TiCrSb [Pnma] by DFT (PBEsol) → magnetic moment 0.00 μB/atom